Computed values

1. Na<sub>3</sub>Cr<sub>2</sub>MoO<sub>6</sub> (space group C2/m): HSE06 calculated minimum direct band gap 4.07 eV